Calculated properties

Q: What does r²SCAN+rVV10 give for the reaction PH3 → PH2* + H* (with the H going to the surface's O, opening one of the surface's Si-O bonds) on dried amorphous SiO2, with strained, exposed Si and 1.4 free OH per nm² (1.45 nm² cell) (remark: one patch of a glass that a learned potential made; the slab has a lower form)?
A: The Bader charge of the reacting O atom at the transition state is -1.53 e, the Bader charge of the reacting Si atom at the transition state is 3.20 e, the Bader charge of the reacting P atom at the transition state is 0.98 e and the Bader charge of the reacting H atom at the transition state is 0.06 e.